Computed values

With PET-OMAD-S (machine-learned potential), we obtain for the (10-11) face of 2H-Ag (6.6 Å thick) a surface energy of 1.09 J/m². As measured, Ag (Fm-3m) has a mean surface energy of 1.14 J/m². Calculations on the (110) face of V2Sn in No. 139 (4.6 Å thick) with GGA-PBEsol yield a work function of 4.72 eV. Calculations on a neutral Si-on-Ge antisite (4-fold site) in GeSiC3 in Cm (30-atom cell) with r²SCAN yield a largest shift of a host atom of 0.182 Å. Calculations on a lead atom occupying a titanium lattice site (Pb(Ti)) in AlB2-type TiB2 in No. 191 (25% Pb substitution) with r²SCAN yield a density of states within about 0.4 eV of the Fermi level of 0.264 states/eV per atom. Calculations on Ac4Cu4O4SeS3 in I4mm with GGA-PBEsol yield a formation energy of -2.08 eV per atom. With r²SCANh, we obtain for Ca2ZnNSb in No. 11 a calculated band gap of 1.01 eV. With HISS, we obtain for an arsenic atom occupying an aluminum lattice site (As(Al)) in 2H-CuAlO2 (1-in-8 replacement) a calculated widest gap near the Fermi level of 3.068 eV and a calculated gap between filled and empty levels of 3.068 eV. Calculations on the (001) face of MgSi2O5 in No. 63 (14.4 Å thick) with HSE06 yield a mean distance to the nearest neighbour of 1.698 Å, a distance between the film's outermost nuclei of 13.57 Å and a shortest distance between two atoms of 1.548 Å. With r²SCAN, we obtain for a neutral carbon self-interstitial (C(i)) in HfZrCS in No. 164 (calculated in a cell of 32 atoms) a density of states within about 0.4 eV of the Fermi level of 0.240 states/eV per atom. With HSE06, we obtain for Pd substituting for Zn in chalcopyrite ZnGeP2 in I-42d (1 in 8) (remark: doubtful) a substitution energy of 1.25 eV. Calculations on WTaAs3 in C2/m with PET-OMat-S (machine-learned potential) yield a formation energy of -0.19 eV per atom. With MACE-MPA-0 (machine-learned potential), we obtain for MgIn2P2 in No. 194 a volume of 23.3 Å³ per atom. Calculations on Bi substituting for Sn in SrAg2SnS3Se in P1 (1 in 4) with PET-OMat-S (machine-learned potential) yield a substitution energy of 1.20 eV. With DD-r²SCANH, we obtain for neutral tantalum on the bismuth site (Ta(Bi)) in Ba2BiTaO6 in No. 148 (calculated in a cell of 40 atoms) a net spin moment of the cell of 2 μB and a largest spin moment on one atom of 1.109 μB. With LDA, we obtain for neutral magnesium on the copper site (Mg(Cu)) in MgScNiCu in No. 216 (32-atom supercell, referenced to the pure elements) (remark: doubtful: it includes the strain energy of another functional's geometry) a formation energy of 0.44 eV. Calculations on a phosphorus atom occupying a boron lattice site (P(B)) in Ta2FeB2 in No. 127 (1-in-12 replacement) with GGA-PBEsol (remark: doubtful) yield a net spin moment of the cell of 10.56 μB. With HSE06, we obtain for a neutral interstitial helium atom (He(i)) in beta-RbCO2 (calculated in a cell of 32 atoms) a calculated widest gap near the Fermi level of 4.762 eV and a calculated gap between filled and empty levels of 4.762 eV. Calculations on the (110) face of Mg2TiAu3 in No. 123 (8.9 Å thick) with HSE06 (remark: doubtful: it includes the strain energy of another functional's geometry) yield a surface energy of 1.09 J/m². With r²SCAN+D3(BJ), we obtain for TiPtS3Te in No. 156 a formation energy of -0.93 eV per atom. With AM05, we obtain for Cs2Tl3Br5 in No. 12 a calculated widest gap near the Fermi level of 3.051 eV and a calculated gap between filled and empty levels of 3.051 eV. With HSE06, we obtain for the (110) face of TiMoC in No. 109 (4.5 Å thick) a calculated band gap of 0.00 eV. With r²SCAN, we obtain for InGa2As2Sb in No. 1 a density of 5.485 g/cm³, a mean distance to the nearest neighbour of 2.516 Å and a mean distance from Ga to its 4 nearest neighbours of 2.538 Å. With r²SCAN+D4, we obtain for K substituting for Rb (next to 2 Br and 4 Cl) in Rb4Cl3Br in I4/mmm (1 in 16) a substitution energy of 0.02 eV. With GGA-PBEsol, we obtain for MgFe4Rh5 in No. 123 a bulk modulus of 193 GPa.